{"formula": "Zn5Cu4Ba2", "sg": "C2/m", "case": "substitutional Pt impurity at the Cu site (next to 2 Cu and 4 Zn), dopant: Pt, 25%", "xc": "DFT (PBEsol)", "density of states within about 0.4 eV of the Fermi level [states/eV per atom]": 0.432}
{"formula": "chromium metal (001)", "sg": "Pm-3n", "case": "10.7-Å-thick slab", "xc": "r2SCAN meta-GGA", "density of states within about 0.2 eV of the Fermi level [states/eV per atom]": 1.046}
{"formula": "In8Au5Sb2", "sg": "Cm", "xc": "vdW-DF3-opt2", "density of states within about 0.4 eV of the Fermi level [states/eV per atom]": 0.357}
{"formula": "Sc3IrO", "sg": "R-3c", "case": "(10-10) surface, 5.3 Å film", "xc": "DFT (PBEsol)", "density of states within about 0.2 eV of the Fermi level [states/eV per atom]": 0.858}
{"formula": "GaAl4As2Sb3", "sg": "Cm", "case": "(010) surface, 8.4 Å film", "xc": "HSE06 hybrid DFT", "calculated smallest direct gap [eV]": 1.501}
{"formula": "GaInBP3", "sg": "Imm2", "case": "neutral In-on-Ga antisite defect, 30-atom supercell, elemental reference states", "xc": "r2SCAN meta-GGA", "defect formation energy [eV]": 0.9}
{"formula": "InAlCuAgTe4", "sg": "I-4", "xc": "r2SCAN meta-GGA", "energy of formation [eV/atom]": -0.4}
{"formula": "Bi3Sb3S4Te5", "sg": "P1", "xc": "BEEF-vdW", "hole mass (harmonic mean over directions) [m_e]": 0.315}
{"formula": "Ga2Cd3GeO8", "sg": "Cm", "case": "neutral Cd monovacancy (site 3 of 3), cell size N_atoms = 28", "xc": "r²SCAN+rVV10", "calculated gap between filled and empty levels [eV]": 0.042}
{"formula": "tellurium dioxide (010)", "sg": "Ima2", "case": "13.1-Å-thick slab", "xc": "MS1", "electron affinity [eV]": 4.2}
{"formula": "ZrCa6Se8", "sg": "Fm-3m", "case": "neutral H interstitial, cell size N_atoms = 30", "xc": "r²SCAN+D3(BJ)", "remark": "doubtful: the moment doesn't fit the electron count, so bands are partly filled on this k-mesh", "net spin moment of the cell [μB]": 0.556, "largest spin moment on one atom [μB]": 0.161}
{"formula": "Ga2BP3 (11-20)", "sg": "P3m1", "case": "5.4-Å-thick slab", "xc": "r²SCAN+D3(BJ)-ATM", "electron affinity [eV]": 5.2}
{"formula": "SnGe3C2 (11-20)", "sg": "P3m1", "case": "5.4-Å-thick slab", "xc": "DFT (PBEsol)", "density of states within about 0.2 eV of the Fermi level [states/eV per atom]": 0.261}
{"formula": "AlIn3NP3", "sg": "Cm", "xc": "HISS", "calculated gap between filled and empty levels [eV]": 0.120}
{"formula": "ZnCdBeTe3 (11-20)", "sg": "P3m1", "case": "8.5-Å-thick slab", "xc": "HSE06 hybrid DFT", "calculated band gap [eV]": 2.7}
{"formula": "NbCrSr2O6", "sg": "C2/m", "case": "neutral O monovacancy (5-fold site), cell size N_atoms = 30", "xc": "DFT (PBEsol)", "remark": "not the ground state", "calculated gap between filled and empty levels [eV]": 0.000}
{"formula": "tetragonal double perovskite AuAgCs2Cl6", "xc": "HSE06 hybrid DFT", "calculated widest gap near the Fermi level [eV]": 1.992, "calculated gap between filled and empty levels [eV]": 1.492}
{"formula": "CuAu-I-type MnPt", "case": "substitutional Ru impurity at the Mn site, 1/16 substitution", "xc": "HSE06 hybrid DFT", "spin polarisation near the Fermi level [%]": -0.42, "net spin moment of the cell [μB]": 1.72, "largest spin moment on one atom [μB]": 4.276}
{"formula": "Ir2Ti (100)", "sg": "Cmmm", "case": "7.7-Å-thick slab", "xc": "DFT-LDA", "density of states within about 0.2 eV of the Fermi level [states/eV per atom]": 0.900}
{"formula": "VCsCl6 (110)", "sg": "F-43m", "case": "14.2-Å-thick slab", "xc": "HSE06 hybrid DFT", "calculated band gap [eV]": 2.1}
{"formula": "Cu4FeSeS3", "sg": "Cm", "xc": "MACE-MPA-0 (machine-learned potential)", "shear modulus (Hill average) [GPa]": 32.85, "Young's modulus (Hill average) [GPa]": 83.70, "highest zone-centre vibration of the computed cell [cm⁻¹]": 321.8, "energy of mixing from FeCu4S4 and FeCu4Se4 in the I-42m structure [meV/atom]": 3.071, "Poisson's ratio (Hill average)": 0.274, "longitudinal speed of sound in a polycrystal [km/s]": 4.547}
{"formula": "Au2Sc2Mg (100)", "sg": "P4/mbm", "case": "19.1-Å-thick slab", "xc": "r2SCAN meta-GGA", "surface energy [J/m2]": 1.5}
{"formula": "GeSi2", "sg": "Fmmm", "case": "neutral Ge monovacancy (next to 4 Si), Si-rich case, periodic cell with 60 atoms", "xc": "r2SCAN meta-GGA", "remark": "doubtful: this method may have relaxed the cell to another structure than the given one", "defect formation energy [eV]": 3.8}
{"formula": "Ba8AgAs5", "sg": "I-4", "case": "Ge substituting for As (site 1 of 2), 10% Ge", "xc": "r2SCAN meta-GGA", "lattice constant a [Å]": 10.08, "lattice constant c [Å]": 9.989, "mean distance from the doped site to its 8 nearest neighbours [Å]": 3.466, "change in volume per atom [%]": 0.439}
{"formula": "PtCo2Ti", "sg": "P42/mmc", "case": "neutral Co monovacancy (site 2 of 2), 32-atom supercell, elemental reference states", "xc": "MACE-MPA-0 (machine-learned potential)", "defect formation energy [eV]": 1.6}
{"formula": "MgCo2P2", "sg": "Fmmm", "xc": "r2SCAN meta-GGA", "volume [Å³/atom]": 13}
{"formula": "Al6Cu2AgNi", "sg": "Cm", "xc": "DFT (PBEsol)", "volume [Å³/atom]": 15}
{"formula": "lanthanum diantimonide (010)", "sg": "P21/c", "case": "7.3-Å-thick slab", "xc": "r2SCAN meta-GGA", "work function [eV]": 3.6}
{"formula": "cubic double perovskite strontium aluminum tantalate", "xc": "r²SCANh", "calculated widest gap near the Fermi level [eV]": 5.066, "calculated gap between filled and empty levels [eV]": 5.066}
{"formula": "Cu2LaMg", "case": "(10-10)-oriented film, approximately 8 Å thick, with Co on the outermost Cu sites", "xc": "DFT (PBEsol)", "mean distance to the nearest neighbour [Å]": 2.472, "height between the outermost atoms [Å]": 6.535, "distance from a replaced site to the nearest atom of the rest of the film [Å]": 2.445}
{"formula": "Cu2HgGeS2Se2", "sg": "C2", "xc": "HSE06 hybrid DFT", "calculated widest gap near the Fermi level [eV]": 0.849, "calculated gap between filled and empty levels [eV]": 0.849}
{"formula": "PtCdGe", "sg": "Pnma", "xc": "DFT (PBEsol)", "volume [Å³/atom]": 17}